DFT results

am-InGaZnO4 with a surface OH concentration of 6.9 per nm², reacted SiCl4 (split into Cl3Si (on O) and Cl (on Ga)), coverage 0.86 per nm² by r2SCAN on r2SCAN+rVV10 geometries (remark: one small patch, and a learned potential made the glass; the surface is metastable, as it has a lower form; other products may be lower) → change in the vacuum energy level from the adsorbate-free to the adsorbate-covered surface 0.13 eV
short-circuited CoSi2(001)/Hf0.5Zr0.5O2(001)/CoSi2(001) capacitor with a ferroelectric Pca2_1 film and Si-terminated electrodes, 4 cation planes thick, ordered alloy, fluorite-type CoSi2 strained to fit the film, abrupt single-domain model, polarization counted from cubic fluorite, at the interface that the polarization points away from by r2SCAN+rVV10 (remark: not checked against measurements; the electrode is strained by up to 5.1%) → N_contacts/A for Hf(film)–Si(electrode) 11.4 per nm², minimum Hf(film)–Si(electrode) interatomic distance d_min 3.20 Å, avg. contact length, film Hf to electrode Si 3.31 Å
a-SiO2 on (-201)-oriented β-Ga2O3, O atom (bonded to 4 Ga at 1.88 to 2.13 Å; 6.1 Å into the β-Ga2O3 from the interface) in a stack by r2SCAN ΔSCF on HSE06 geometries (remark: atoms' shifts narrowly missed their lab check; one small model of the interface) → shift in the oxygen 1s binding energy from its average in the interior of the beta-Ga2O3 0.14 eV
dissociation of gaseous AlCl2(OSiH3) into AlCl2 and SiH3O by CCSD(T)//ωB97X-D3(BJ) (remark: not checked against measurements) → bond dissociation energy (BDE) at 0 K 5.81 eV
Pt (Fm-3m), Os on Pt's site at the intrinsic stacking fault on (111) by PBEsol on r2SCAN geometries (remark: not checked against measurements) → segregation energy at the site closest to the fault plane (negative = bound) -0.004 eV, segregation energy at the lowest-energy site near the fault (negative = bound) -0.028 eV
gas-phase ion-pair formation e⁻ + Hdmpd → (CH3)2CCHCCH2⁺ + CH3⁻ + e⁻, parent molecule: 2,4-dimethyl-1,3-pentadiene by CCSD(T)//ωB97X-D3(BJ) (remark: not checked against measurements) → 0 K thermochemical limit for the reaction 10.36 eV
AlN (0001) face with adsorbed fluorine (F/top-layer Al atomic ratio = 0.75), C atom (in C2H6Al; bonded to 3 H and Al, and to Al of the surface) of reacted AlMe2Cl (split into C2H6Al (on Al and F) and Cl (on Al)), coverage 1.00 per nm² by HSE06 ΔSCF on r2SCAN+rVV10 geometries (remark: its lab check passed, but had no case like this; the slab has an unscreened polarization field; the slab's own field lowers the top's lines by roughly 0.55 eV against the substrate's; other products may be lower) → C 1s XPS binding energy referred to the vacuum level of the surface before adsorption and calibrated to a single measured peak 290.48 eV
amorphous Si3N4 with 4.3 NH2 and 4.3 NH per nm², reaction N-H* + WF6 → N-WF5* + HF, 1.16 nm² cell by optB88-vdW//r2SCAN+rVV10 (remark: r2SCAN+rVV10 missed its lab check on barriers; its edge-sharing tetrahedra may be unusually reactive; one patch of a glass that a learned potential made; the adsorbed molecule has a nearly broken bond; the saddle may be that of another motion; the slab has a lower form) → ΔE‡ (from the adsorbed state) 0.72 eV